compound; system; method; remark; result
hydroxylated m-HfO₂(001) (7.6 bridging OH nm⁻²) after exchange of 7.6 OH nm⁻² for Br; 1.05 nm² cell; r2SCAN+rVV10; -; "mean net atomic charge (Bader) before modification, surface Hf that gains 1 added Br neighbors 2.70 e; mean QTAIM (Bader) atomic charge of surface Hf in the modified surface, 1 added Br attached 2.59 e; initial mean bond distance to back-bonded O neighbors, intact bonds, for surface Hf that takes up 1 added Br 2.154 angstrom; post-modification average Hf–O back-bond distance (unbroken bonds) at surface Hf sites with 1 added Br 2.062 angstrom"
bare RuAl(110) following chlorine adsorption, 8.0 × 10¹⁴ cm⁻² Cl added; 1.00 nm² cell; r2SCAN+rVV10; r2SCAN+rVV10's magnetism here may be an artefact; "mean net atomic charge (Bader) before modification, surface Ru that gains 2 added Cl neighbors -1.83 e; mean QTAIM (Bader) atomic charge of surface Ru in the modified surface, 2 added Cl attached -1.29 e; initial mean bond distance to back-bonded Al neighbors, intact bonds, for surface Ru that takes up 2 added Cl 2.577 angstrom; post-modification average Ru–Al back-bond distance (unbroken bonds) at surface Ru sites with 2 added Cl 2.608 angstrom"
hydroxylated wurtzite ZnO(0001), with 5.6 bridging OH per nm², after adsorbing 1.8 HCl per nm²; 1.08 nm² cell; r2SCAN+rVV10; "a rebuilt layer, which a real surface needn't reach; the polar slab has an unscreened field"; "mean net atomic charge (Bader) before modification, surface Zn that gains 1 added Cl neighbors 1.30 e; mean QTAIM (Bader) atomic charge of surface Zn in the modified surface, 1 added Cl attached 1.29 e; initial mean bond distance to back-bonded O neighbors, intact bonds, for surface Zn that takes up 1 added Cl 1.991 angstrom; post-modification average Zn–O back-bond distance (unbroken bonds) at surface Zn sites with 1 added Cl 1.998 angstrom"
AlN(10-10), with one F on each top Al and one H on each top N, after adsorbing 4.3 HF per nm²; 0.93 nm² cell; r2SCAN+rVV10; a rebuilt layer, which a real surface needn't reach; "mean net atomic charge (Bader) before modification, surface Al that gains 1 added F neighbors 2.51 e; mean QTAIM (Bader) atomic charge of surface Al in the modified surface, 1 added F attached 2.53 e; initial mean bond distance to back-bonded N neighbors, intact bonds, for surface Al that takes up 1 added F 1.882 angstrom; post-modification average Al–N back-bond distance (unbroken bonds) at surface Al sites with 1 added F 1.857 angstrom"
monolayer MoS2, after adsorbing 11.5 F per nm²; 1.40 nm² cell; r2SCAN+rVV10; "a rebuilt layer, which a real surface needn't reach; its electronic state is in doubt"; "⟨q_Bader⟩ before modification, lifted surface Mo bonded to 4 added F 1.33 e; mean Bader charge of lifted surface Mo bonded to 4 F from the added atoms, after modification 2.28 e; average length of the intact Mo–S back bonds before surface modification (lifted surface Mo bonded to 4 added F) 2.403 angstrom; average post-modification Mo–S bond distance over the unbroken backbonds of lifted surface Mo coordinated to 4 added F 2.323 angstrom"
initially bare monoclinic ZrO2(-111), after replacing 6.8 O per nm² by 2 Cl each; 1.33 nm² cell; r2SCAN+rVV10; a rebuilt layer, which a real surface needn't reach; "⟨q_Bader⟩ before modification, lifted surface Zr bonded to 6 added Cl 2.65 e; mean Bader charge of lifted surface Zr bonded to 6 Cl from the added atoms, after modification 2.41 e"
initially bare rutile TiO2(110), after adsorbing 2.6 HBr per nm²; 1.15 nm² cell; r2SCAN+rVV10; sensitive to the slab's thickness; "mean net atomic charge (Bader) before modification, surface O that gains 1 added H neighbors -1.04 e; mean QTAIM (Bader) atomic charge of surface O in the modified surface, 1 added H attached -1.23 e; initial mean bond distance to back-bonded Ti neighbors, intact bonds, for surface O that takes up 1 added H 1.818 angstrom; post-modification average O–Ti back-bond distance (unbroken bonds) at surface O sites with 1 added H 1.998 angstrom"
O adsorbed on clean Al(110), coverage 6.7 nm⁻²; 0.90 nm² cell; r2SCAN+rVV10; a rebuilt layer, which a real surface needn't reach; "⟨q_Bader⟩ before modification, lifted surface Al bonded to 4 added O -0.02 e; mean Bader charge of lifted surface Al bonded to 4 O from the added atoms, after modification 2.52 e; bond length d_avg before modification (unbroken backbonds to Al neighbors, lifted surface Al coordinated to 4 added O) 2.797 angstrom; mean Al–Al back-bond length after modification (intact bonds, lifted surface Al bound to 4 added O) 2.928 angstrom"